DFT results

Task: estimate the HSE result for a (100)-oriented Ca3Mg2In2 surface [Immm] (film thickness 9.3 Å) (remark: doubtful: it includes the strain energy of another functional's geometry).
Answer: surface formation energy 0.62 J m-2

Q: What does rMGGAC give for W3Mo2Si10 [I4/mmm]?
A: The N(E) within ~0.4 eV of EF is 0.098 states/eV per atom.

Q: What does GGA-PBEsol give for a (100)-oriented BaSr2Zn4 surface [Immm] (film thickness 11.0 Å)?
A: The surface formation energy is 0.61 J m-2.

Q: What does r²SCAN give for Cs3CoCl5 [I4/mcm]?
A: The lattice parameter along the a axis is 9.252 Å and the cell length c is 14.53 Å.
Experimentally, Cs3CoCl5 (I4/mcm) has a = 9.22, c = 14.55 Å (tetragonal).

Q: What does optB88-vdW give for a neutral selenium vacancy (next to 2 Mo and 1 Ti) in WTiMo2Se8 [Pmm2] (24-atom supercell, referenced to the pure elements) (remark: doubtful: it includes the strain energy of another functional's geometry)?
A: The defect formation enthalpy ΔHf is 2.24 eV.

Task: estimate the r2SCAN+D3(BJ)-ATM+SOC result for a (101)-oriented Zr2N2O surface [I4/mmm] (film thickness 3.8 Å).
Answer: electron affinity 1.92 eV

Q: What does DFT-LDA give for MgHg2Se2S [P1] (remark: doubtful: the gap is so narrow that the bands may be inverted)?
A: The electron effective mass m* is 0.03 m0.

Q: What does r²SCAN give for an iron dopant on a manganese site in Mg3MnO4 [Cmmm] (sublattice concentration 1/8)?
A: The lattice parameter along the a axis is 6.042 Å, the unit-cell edge length b is 8.542 Å, the cell length c is 3.001 Å, the ⟨dNN⟩ (dopant site, 6-fold coordination) is 2.156 Å and the change in cell volume per atom is -0.288 %.

Task: estimate the DFT-LDA result for MgHgZn2Se4 [I-4].
Answer: reciprocal of the direction-averaged inverse hole effective mass 0.183 m0

Task: estimate the r²SCAN result for CoCr2Te4 [C2/m].
Answer: formation enthalpy -0.34 eV atom⁻¹

Task: estimate the HSE12 result for an oxygen dopant on a hydrogen site in a sheet of LuHCl (sublattice concentration 1/8) (remark: doubtful).
Answer: cell spin magnetic moment 0.500 μB and maximum site-projected spin moment 0.031 μB

Task: estimate the r2SCAN+rVV10 result for a (101)-oriented NiCu4 surface [I4/mmm] (film thickness 5.0 Å).
Answer: electron work function 4.70 eV

Task: estimate the r2SCAN+D3(BJ) result for PtSeTe [C2/m].
Answer: lattice parameter along the a axis 12.46 Å, unit-cell edge length b 3.895 Å and cell length c 12.41 Å

Task: estimate the GGA-PBEsol result for a (11-20)-oriented IrCo2Ag surface [R-3m] (film thickness 4.0 Å).
Answer: electron work function 4.59 eV

Q: What does GGA-PBEsol give for a (001)-oriented pseudobrookite-type Sc2TiO5 surface (film thickness 15.0 Å)?
A: The calculated energy band gap is 3.13 eV.

Q: What does r²SCAN give for the neutral silicon self-interstitial in La2Pt4AlSi3 [C222] (supercell size: 30 atoms)?
A: The N(E) within ~0.4 eV of EF is 0.415 states/eV per atom.